formula  symmetry  case  method  result
Ho2NiMnO6  P21/c  -  r²SCAN+U  ΔHf -2.9 eV per atom
Hf₃AlC  Cmcm  (130)-oriented surface  r2SCAN meta-GGA  electron work function 4.0 eV